| crystal | symmetry | case | theory | remark | result |
|---|---|---|---|---|---|
| Fe2NiPtV | P2/c | 2 + 2 superlattice | DFT-PBEsol | doubtful | volume 12.1 Å³/atom |
| CGdRh3 | Pm-3m | - | DFT-PBEsol | - | energy of formation -0.50 eV/atom |